| Crystal | Case | Method | Remark | Result |
|---|---|---|---|---|
| aqueous-phase reaction of H2O with Ge(OH)2F-GeH3 (Ge cluster model) that breaks the Ge-Ge bond | pure water, 3 explicit water molecules added, via the associative pathway | r²SCAN-D4/SMD//B3LYP-D4 | this method missed its lab check; the change with temperature is unreliable; ωB97M-V's barriers for Ge and SiGe are far above those from measured etch rates | log10 of the pseudo-first-order Eyring rate constant per bond in s⁻¹ at 80 °C in pure water -10.6; log10 of the pseudo-first-order Eyring rate constant per bond in s⁻¹ at 160 °C in pure water -7.8 |
| the aqueous cleavage of the In-O bond of InF2(H2O)-OIn(OH)2(H2O) (a cluster model of In2O3) by acid hydrolysis with H3O⁺ | 3 further explicit waters, etchant at 1 mol/L, hydrolysis | LC-ωPBE-D3(BJ)/SMD//B3LYP-D4 | this method missed its lab check; the change with temperature is unreliable; the metal has fewer neighbors than in many solids, so may react far more easily than its film; the metal may hold too few waters; ωB97M-V's barriers on metals are below measured ones; forms with a further bridge, which can be much lower, were left out | log10 of the per-bond transition state theory rate in s⁻¹ at 80 °C in 1 M etchant 5.8; log10 of the per-bond transition state theory rate in s⁻¹ at 160 °C in 1 M etchant 7.0 |
| Zr–N bond breaking by HF2⁻(aq) in the ZrF3-NH2 cluster model of an oxidized Zr nitride surface | 3 additional explicit waters, etchant concentration 1 mol/L, via initial coordination of the entering group to the metal | ωB97M-V/C-PCM//B3LYP-D4 | this method missed its lab check; the change with temperature is unreliable; the metal has fewer neighbors than in many solids, so may react far more easily than its film; the metal may hold too few waters; ωB97M-V's barriers on metals are below measured ones | log10 of the per-bond transition state theory rate in s⁻¹ at 80 °C in 1 M etchant 7.2 |
| the aqueous oxidation of the In-P bond of In(OH)2(H2O)-PH2 (a cluster model of InP) by Cl2 | 3 further explicit waters, etchant at 1 mol/L, multistep oxidation | LC-ωPBE-D3(BJ)/SMD//B3LYP-D4 | this method missed its lab check; the change with temperature is unreliable; a lower path may exist; the metal has fewer neighbors than in many solids, so may react far more easily than its film; the metal may hold too few waters; ωB97M-V's barriers on metals are below measured ones | log10 of the per-bond transition state theory rate in s⁻¹ at 80 °C in 1 M etchant 11.6 |
| OH⁻-mediated Sn–O bond scission in the SnO2 model cluster Sn(OH)3-OSn(OH)3 in water | 4 more waters included explicitly, 1 mol dm⁻³ etchant, proceeds by hydrolysis | r²SCAN-D4/SMD//B3LYP-D4 | this method missed its lab check; the change with temperature is unreliable; the metal has fewer neighbors than in many solids, so may react far more easily than its film; the metal may hold too few waters; ωB97M-V's barriers on metals are below measured ones; forms with a further bridge, which can be much lower, were left out | log10 of the per-bond transition state theory rate in s⁻¹ at 80 °C in 1 M etchant 5.9 |
| HF2⁻-mediated Al–O bond scission in the Al2O3 model cluster AlCl2(H2O)-OAl(OH)2(H2O) in water | 3 additional explicit waters, etchant concentration 1 mol/L, via initial coordination of the entering group to the metal | ωB97M-V/C-PCM//B3LYP-D4 | this method missed its lab check; the change with temperature is unreliable; the metal has fewer neighbors than in many solids, so may react far more easily than its film; the metal may hold too few waters; ωB97M-V's barriers on metals are below measured ones; forms with a further bridge, which can be much lower, were left out | log10 of the per-bond transition state theory rate in s⁻¹ at 80 °C in 1 M etchant 6.6 |
| the aqueous cleavage of the Si-Sb bond of SiF3-SbH2 (a cluster model of antimony-doped silicon) by HF | 3 further explicit waters, etchant at 1 mol/L, associative path | LC-ωPBE-D3(BJ)/SMD//B3LYP-D4 | this method missed its lab check; the change with temperature is unreliable | log10 of the per-bond transition state theory rate in s⁻¹ at 80 °C in 1 M etchant 3.0 |
| the aqueous cleavage of the Si-F bond of Si(OH)3-F by OH⁻ | 4 further explicit waters, etchant at 1 mol/L, associative path | r²SCAN-D4/SMD//B3LYP-D4 | this method missed its lab check; the change with temperature is unreliable | log10 of the per-bond transition state theory rate in s⁻¹ at 80 °C in 1 M etchant 6.2 |
| the aqueous oxidation of the Si-Si bond of SiHF2-SiH3 (a cluster model of silicon) by H2O2 with HCl | 3 further explicit waters, etchant at 1 mol/L, its parts already together, multistep oxidation | r²SCAN-D4/SMD//B3LYP-D4 | this method missed its lab check; the change with temperature is unreliable | decadic logarithm of the Eyring–Polanyi rate per bond in s⁻¹ at 80 °C with the pre-formed etchant complex at 1 mol dm⁻³ 5.8 |
| wet chemical oxidation of the Ge-Si bond in SiGe (cluster model GeF3-SiH3) by aqueous H2O2 | explicit solvation by 3 extra waters, 1 molar etchant, oxidation in more than one elementary step | PBE0-D3(BJ)/SMD//B3LYP-D4 | this method missed its lab check; the change with temperature is unreliable; ωB97M-V's barriers for Ge and SiGe are far above those from measured etch rates | log10 of the per-bond transition state theory rate in s⁻¹ at 80 °C in 1 M etchant 5.5 |
| the aqueous cleavage of the B-O bond of B(OH)2-OSi(OH)3 (a cluster model of borosilicate glass) by H3PO4 | 1 further explicit water, etchant at 1 mol/L, associative path | ωB97M-V/C-PCM//B3LYP-D4 | this method missed its lab check; the change with temperature is unreliable | log10 of the per-bond transition state theory rate in s⁻¹ at 80 °C in 1 M etchant 3.2; log10 of the per-bond transition state theory rate in s⁻¹ at 160 °C in 1 M etchant 3.0 |
| aqueous VO(OH)2-OVO(OH)2 + H2O2 reaction (V–O cleaved, etchant O–O bond preserved, V2O5 cluster model) | 3 additional explicit waters, etchant concentration 1 mol/L, via initial coordination of the entering group to the metal | LC-ωPBE-D3(BJ)/SMD//B3LYP-D4 | this method missed its lab check; the change with temperature is unreliable; the metal has fewer neighbors than in many solids, so may react far more easily than its film; the metal may hold too few waters; ωB97M-V's barriers on metals are below measured ones; forms with a further bridge, which can be much lower, were left out | log10 of the per-bond transition state theory rate in s⁻¹ at 80 °C in 1 M etchant 4.8 |
| Si–H bond of Si(GeH3)3–H, a SiGe cluster model, cleaved by water with H3PO4 assisting, in water | with 3 extra water molecules treated explicitly, 1 mol L⁻¹ etchant, direct pathway involving no adduct | r²SCAN-D4/SMD//B3LYP-D4 | this method missed its lab check; the change with temperature is unreliable | log10 of the per-bond transition state theory rate in s⁻¹ at 80 °C in 1 M etchant -8.4; log10 of the per-bond transition state theory rate in s⁻¹ at 160 °C in 1 M etchant -6.4 |
| aqueous Si-F bond hydrolysis in the halogen-etched Si model cluster Si(SiH3)3-F | pure water, 6 explicit water molecules added, via the associative pathway | ωB97M-V/SMD//B3LYP-D4 | this method missed its lab check; rough, as its top isn't a saddle | log10 of the pseudo-first-order Eyring rate constant per bond in s⁻¹ at 25 °C in pure water 2.8 |
| wet chemical oxidation of the Ga-P bond in GaP (cluster model Ga(OH)2(H2O)-PH2) by aqueous H2O2 | explicit solvation by 3 extra waters, 1 molar etchant, oxidation in more than one elementary step | r²SCAN-D4/SMD//B3LYP-D4 | this method missed its lab check; the change with temperature is unreliable; the metal has fewer neighbors than in many solids, so may react far more easily than its film; the metal may hold too few waters; ωB97M-V's barriers on metals are below measured ones | log10 of the per-bond transition state theory rate in s⁻¹ at 80 °C in 1 M etchant 3.5 |
| the aqueous cleavage of the Si-O bond of Si(OSiH3)2(OH)-OH (a cluster model of SiO2) by HO2⁻ (keeping its O-O bond) | 3 further explicit waters, etchant at 1 mol/L, associative path | LC-ωPBE-D3(BJ)/SMD//B3LYP-D4 | this method missed its lab check; the change with temperature is unreliable | log10 of the per-bond transition state theory rate in s⁻¹ at 80 °C in 1 M etchant 2.6 |
| B(NH2)2–NHB(NH2)2 cluster model of boron nitride with its B–N bond cleaved by H3PO4 in aqueous solution | 3 extra explicit H2O, [etchant] = 1 M, associative pathway | LC-ωPBE-D3(BJ)/SMD//B3LYP-D4 | this method missed its lab check; the change with temperature is unreliable; probably overstates the barrier, as another protonated group would leave first | log10 of the per-bond transition state theory rate in s⁻¹ at 80 °C in 1 M etchant 4.4; log10 of the per-bond transition state theory rate in s⁻¹ at 160 °C in 1 M etchant 6.0 |
| the aqueous cleavage of the Si-O bond of SiF-O at a corner of the cage Si4O6, whose other corners bear H (a cluster model of SiO2) by F⁻ | 3 further explicit waters, etchant at 1 mol/L, associative path | LC-ωPBE-D3(BJ)/SMD//B3LYP-D4 | this method missed its lab check; the change with temperature is unreliable | log10 of the per-bond transition state theory rate in s⁻¹ at 80 °C in 1 M etchant 5.4 |
| the aqueous cleavage of the Si-Si bond of SiF3-SiH(SiH3)2 (a cluster model of silicon) by HF | 3 further explicit waters, etchant at 1 mol/L, associative path | PBE0-D3(BJ)/SMD//B3LYP-D4 | this method missed its lab check; the change with temperature is unreliable; B3LYP-D4 and ωB97M-V disagree, so the saddle may be misplaced; a lower path may exist | log10 of the per-bond transition state theory rate in s⁻¹ at 80 °C in 1 M etchant -1.5 |
| WO2(OH)–OWO2OH + H3O⁺(aq) (W–O acid hydrolysis, WO3 cluster model) | 2 more waters included explicitly, 1 mol dm⁻³ etchant, proceeds by hydrolysis | ωB97M-V/C-PCM//B3LYP-D4 | this method missed its lab check; the change with temperature is unreliable; rough, as its top isn't a saddle; the metal has fewer neighbors than in many solids, so may react far more easily than its film; the metal may hold too few waters; ωB97M-V's barriers on metals are below measured ones; forms with a further bridge, which can be much lower, were left out | log10 of the per-bond transition state theory rate in s⁻¹ at 80 °C in 1 M etchant 6.4; log10 of the per-bond transition state theory rate in s⁻¹ at 160 °C in 1 M etchant 7.8 |
| the aqueous cleavage of the Ge-O bond of Ge(OH)3-OSiH3 (a cluster model of SiGe's oxide) by HF2⁻ | 4 further explicit waters, etchant at 1 mol/L, associative path | PBE0-D3(BJ)/SMD//B3LYP-D4 | this method missed its lab check; the change with temperature is unreliable | log10 of the per-bond transition state theory rate in s⁻¹ at 80 °C in 1 M etchant 5.0 |
| the aqueous cleavage of the Zn-O bond of Zn(OH)(H2O)2-OSn(OH)3 (a cluster model of an oxide of In, Ga, Zn or Sn, such as IGZO or ITO) by HF with H3O⁺ | 3 further explicit waters, etchant at 1 mol/L, its parts already together, a path on which the metal first binds the new group | r²SCAN-D4/SMD//B3LYP-D4 | this method missed its lab check; the change with temperature is unreliable; the metal has fewer neighbors than in many solids, so may react far more easily than its film; the metal may hold too few waters; ωB97M-V's barriers on metals are below measured ones; forms with a further bridge, which can be much lower, were left out | decadic logarithm of the Eyring–Polanyi rate per bond in s⁻¹ at 80 °C with the pre-formed etchant complex at 1 mol dm⁻³ 7.1 |
| aqueous cleavage of the Si-Ge bond of SiH-Ge at a corner of a ten-atom cage cut from silicon and capped with H, as on a (111) face, with Si elsewhere (a cluster model of SiGe) by HF | 3 extra explicit H2O, [etchant] = 1 M, associative pathway | ωB97M-V/C-PCM//B3LYP-D4 | this method missed its lab check; the change with temperature is unreliable; rough, as its top isn't a saddle; ωB97M-V's barriers for Ge and SiGe are far above those from measured etch rates | log10 of the per-bond transition state theory rate in s⁻¹ at 80 °C in 1 M etchant -8.0 |
| Al–N bond cleavage in AlCl2(H2O)-NH2 (a cluster model of AlN) by HBr in aqueous solution | 1 M pre-complexed etchant, +3 explicit H2O, new metal-ligand bond forms first | LC-ωPBE-D3(BJ)/SMD//B3LYP-D4 | this method missed its lab check; the change with temperature is unreliable; the metal has fewer neighbors than in many solids, so may react far more easily than its film; the metal may hold too few waters; ωB97M-V's barriers on metals are below measured ones | decadic logarithm of the Eyring–Polanyi rate per bond in s⁻¹ at 80 °C with the pre-formed etchant complex at 1 mol dm⁻³ -0.9 |
| Ge-Ge scission by HF2⁻(aq) (Ge model cluster: GeH2(GeH3)-GeH3) | with 6 extra water molecules treated explicitly, 1 mol L⁻¹ etchant, direct pathway involving no adduct | LC-ωPBE-D3(BJ)/SMD//B3LYP-D4 | this method missed its lab check; the change with temperature is unreliable; rough, as its top isn't a saddle; ωB97M-V's barriers for Ge and SiGe are far above those from measured etch rates | log10 of the per-bond transition state theory rate in s⁻¹ at 80 °C in 1 M etchant -13.2 |
| the aqueous cleavage of the Si-Si bond of Si(OH)3-Si(OH)3 (a cluster model of silicon) by water | 3 further explicit waters, in pure water, associative path | LC-ωPBE-D3(BJ)/SMD//B3LYP-D4 | this method missed its lab check; the change with temperature is unreliable | log10 of the pseudo-first-order Eyring rate constant per bond in s⁻¹ at 80 °C in pure water -7.1; log10 of the pseudo-first-order Eyring rate constant per bond in s⁻¹ at 160 °C in pure water -5.3 |
| Si–N bond-breaking reaction between H3PO4 and SiF3-NHSiH3 (silicon nitride in the cluster approximation) under aqueous conditions | 1 further explicit water, etchant at 1 mol/L, associative path | PBE0-D3(BJ)/SMD//B3LYP-D4 | this method missed its lab check; the change with temperature is unreliable; ωB97M-V's Si-N barriers are far below those from measured etch rates | log10 of the per-bond transition state theory rate in s⁻¹ at 80 °C in 1 M etchant 5.8; log10 of the per-bond transition state theory rate in s⁻¹ at 160 °C in 1 M etchant 6.3 |
| hydrolysis of Ge(SiH3)2(OH)–SiH3 (a cluster mimicking SiGe) at the Ge–Si bond promoted by H3PO4(aq) | with 3 extra water molecules treated explicitly, 1 mol L⁻¹ etchant, direct pathway involving no adduct | ωB97M-V/C-PCM//B3LYP-D4 | this method missed its lab check; the change with temperature is unreliable; ωB97M-V's barriers for Ge and SiGe are far above those from measured etch rates | log10 of the per-bond transition state theory rate in s⁻¹ at 80 °C in 1 M etchant -15.6; log10 of the per-bond transition state theory rate in s⁻¹ at 160 °C in 1 M etchant -12.2 |
| aqueous oxidation of the Si-Si bond of Si(OH)-Si at a corner of a ten-atom cage cut from silicon and capped with H, as on a (111) face (a cluster model of silicon) by peracetic acid with HF | 1 mol dm⁻³ preassociated etchant, 3 further water molecules treated explicitly, oxidation in more than one elementary step | ωB97M-V/C-PCM//B3LYP-D4 | this method missed its lab check; the change with temperature is unreliable | decadic logarithm of the Eyring–Polanyi rate per bond in s⁻¹ at 80 °C with the pre-formed etchant complex at 1 mol dm⁻³ -2.6 |
| cleavage of the Si–Si bond in the Si cluster model SiH2(SiH3)-SiH3 by aqueous F⁻ | 4 extra explicit H2O, [etchant] = 1 M, associative pathway | DLPNO-CCSD(T)/CBS//B3LYP-D4 plus ωB97M-V/SMD solvation | this method missed its lab check; the change with temperature is unreliable | log10 of the per-bond transition state theory rate in s⁻¹ at 80 °C in 1 M etchant -6.5 |
| aqueous cleavage of the Ti-N bond of Ti(NH2)3-NHTi(NH2)3 (a cluster model of a nitrogen-rich nitride of Ti) by OH⁻ | 3 more waters included explicitly, 1 mol dm⁻³ etchant, proceeds by hydrolysis | PBE0-D3(BJ)/SMD//B3LYP-D4 | this method missed its lab check; the metal has fewer neighbors than in many solids, so may react far more easily than its film; the metal may hold too few waters; ωB97M-V's barriers on metals are below measured ones; forms with a further bridge, which can be much lower, were left out | log10 of the per-bond transition state theory rate in s⁻¹ at 25 °C in 1 M etchant 8.0 |
| aqueous cleavage of the Si-As bond of SiH2(OH)-AsH2 (a cluster model of arsenic-doped silicon) by acid hydrolysis with H3O⁺ | 3 extra explicit H2O, [etchant] = 1 M, associative pathway | ωB97M-V/C-PCM//B3LYP-D4 | this method missed its lab check; the change with temperature is unreliable; probably too high, as the hydronium must stay beside the bond | log10 of the per-bond transition state theory rate in s⁻¹ at 80 °C in 1 M etchant -2.7; log10 of the per-bond transition state theory rate in s⁻¹ at 160 °C in 1 M etchant -1.6 |